Simulation summary

When a substitutional Sb impurity at the Ir site in L10 IrV (P4/mmm, no. 123) (1 in 16) is calculated with SG4, the density of states within about 0.4 eV of the Fermi energy is 0.963 states/eV per atom.

We ran r2SCAN on PtRhSr2N (P4/mmm, no. 123) and found that its density of states within about 0.4 eV of the Fermi energy is 0.352 states/eV per atom.

When Ag2Nb (P6/mmm, no. 191) is calculated with LDA, the density of states within about 0.4 eV of the Fermi energy is 0.437 states/eV per atom.

When a substitutional Re impurity at the Sc site in rock-salt scandium monoselenide (12.5% Re) is calculated with MS-B86bl, the density of states within about 0.4 eV of the Fermi energy is 0.445 states/eV per atom.

We ran HSE06 on a substitutional B impurity at the C site in TlHf2C MAX phase (1 in 8) and found that its density of states within about 0.4 eV of the Fermi energy is 0.228 states/eV per atom.

We ran PBEsol on substitutional Nb in germanium (1 in 32) and found that its density of states within about 0.4 eV of the Fermi energy is 0.198 states/eV per atom.

We ran LDA on NiCo2FeSe6 (R3, no. 146) and found that its density of states within about 0.4 eV of the Fermi energy is 0.760 states/eV per atom.

When CuSnZnMnSe4 (C2) is calculated with PBEsol, the density of states within about 0.4 eV of the Fermi energy is 0.237 states/eV per atom, the spin polarization P close to the Fermi level is -2.64 % and the highest spin moment of any atom is 3.968 Bohr magnetons.

We ran WC on FeSr3N3 (P63/m, no. 176) and found that its density of states within about 0.4 eV of the Fermi energy is 0.343 states/eV per atom and its highest spin moment of any atom is 1.659 Bohr magnetons.

When Be substituting for In in Ti2InN (P63/mmc) (1 in 8) is calculated with PBEsol, the density of states within about 0.4 eV of the Fermi energy is 0.496 states/eV per atom.

When MoVS3Se (P1) is calculated with vdW-DF, the density of states within about 0.4 eV of the Fermi energy is 0.561 states/eV per atom.

We ran HSE12s on CuAu2Pd5 (Pbam, no. 55) and found that its density of states within about 0.4 eV of the Fermi energy is 0.521 states/eV per atom.